Calculated properties

formula & symmetry & system & measured & method & remark & result \\
\hline
InGa5P3SbAs2 & Pm & - & - & PET-OMat-S (machine-learned potential) & - & average volume per atom 24.2 A^3/atom \\
orthorhombic In3P2Sb & Imm2, no. 44 & (010) surface plane, 6.4 Å film & - & rSCAN & - & VBM depth below vacuum 4.79 eV \\
trigonal InBAs2 & P3m1, no. 156 & - & - & LDA & - & mean density of states in a window of roughly ±0.4 eV centred on E_F 0.190 states/eV per atom \\
rhombohedral ScRu & R-3m, no. 166 & neutral antisite ruthenium on the scandium sublattice (RuSc), under +2% of biaxial strain in the (111) plane, 32-atom cell & - & PBEsol & - & mean outward NN displacement Δr around the defect -0.104 Å; maximum host-atom displacement 0.108 Å \\
hexagonal ThAl3 & P63/mmc, no. 194 & - & - & PBEsol & - & average volume per atom 20.8 A^3/atom \\
cubic GaP & - & - & band gap 2.26 eV (cubic, 300 K) & LDA & - & calculated energy gap 1.43 eV \\
rhombohedral Zr2CN & R-3m, no. 166 & (11-20) surface plane, 4.9 Å film & - & PBEsol & - & average nearest-neighbor distance 2.236 Å; distance between the top and bottom atomic planes of the slab 3.292 Å; minimum nearest-neighbour distance 2.216 Å \\
tetragonal V2MnFe & P4/mmm, no. 123 & (110) surface plane, 4.0 Å film & - & r²SCAN & doubtful & mean density of states in a window of roughly ±0.2 eV centred on E_F 0.908 states/eV per atom \\
Zn2SeTe & R3m & (11-20) surface, 4.1 Å film & - & HSE06@PBE & - & electron affinity (EA) 2.86 eV \\
chalcopyrite ZnSnP2 & I-42d & (110) surface, 4.0 Å film & ZnSnP2 (chalcopyrite, I-42d): electron affinity 4.25 eV & PBEsol & - & electron affinity (EA) 4.28 eV \\
orthorhombic PbSnO2 & Pmma, no. 51 & freestanding sheet, 1 layer & - & revTPSS & - & electron affinity (EA) 2.03 eV \\
HfZrS4 & P-3m1 & Nb substituting for Zr, 1 in 9 & - & LDA & doubtful & total spin magnetic moment of the cell 0.030 μ_B; highest spin magnetic moment among all atomic sites 0.008 μ_B \\
Cd5HgTe6 & P3m1 & - & - & revPBE & - & calculated largest energy gap near the Fermi level 0.655 eV; calculated energy of the lowest unoccupied state relative to the highest occupied state 0.655 eV \\
orthorhombic TaVO5 & Pnma, no. 62 & molybdenum dopant on a tantalum site (Mo_{Ta}), 1 in 4 & - & PBEsol & doubtful & total spin magnetic moment of the cell 0.279 μ_B; highest spin magnetic moment among all atomic sites 0.122 μ_B \\
monoclinic NaAgCo2O4 & C2/m, no. 12 & - & - & PBEsol & - & θ_D^el 405.5 K \\
hexagonal PbS & P63mc, no. 186 & (10-10) surface plane, 3.6 Å film & bulk PbS (rocksalt, Fm-3m): smallest direct gap 0.41 eV (300 K, direct) & LDA & - & calculated minimum vertical band gap 0.786 eV \\